- intermetallic ZrHgCd2 [P4/mmm]: anisotropic Eliashberg theory in r²SCAN Tc within anisotropic Migdal-Eliashberg theory at the r2SCAN level 0.5 K
- Sc3SiB5 [R32]: anisotropic Eliashberg theory in r²SCAN Tc within anisotropic Migdal-Eliashberg theory at the r2SCAN level 0.0 K
- Zr7N6H2 [R-3m]: anisotropic Eliashberg theory in r²SCAN Tc within anisotropic Migdal-Eliashberg theory at the r2SCAN level 0.0 K
- intermetallic ScNiIn [P-62m]: anisotropic Eliashberg theory in r²SCAN Tc within anisotropic Migdal-Eliashberg theory at the r2SCAN level 3.4 K
- barium aluminum germanide (Ba3Al2Ge4) [P31m]: anisotropic Eliashberg theory in r²SCAN Tc within anisotropic Migdal-Eliashberg theory at the r2SCAN level 7.4 K
- YPt2B2C (yttrium platinum borocarbide) [I4/mmm]: anisotropic Eliashberg theory in r²SCAN Tc within anisotropic Migdal-Eliashberg theory at the r2SCAN level 20.1 K; vs experiment: superconducting temperature = 10 K (LuNi2B2C type)
- intermetallic Nd8Th [I4/mmm]: anisotropic Eliashberg theory in r²SCAN Tc within anisotropic Migdal-Eliashberg theory at the r2SCAN level 5.1 K
- lanthanum lead selenide (La2PbSe) [P4/mmm]: anisotropic Eliashberg theory in r²SCAN Tc within anisotropic Migdal-Eliashberg theory at the r2SCAN level 0.0 K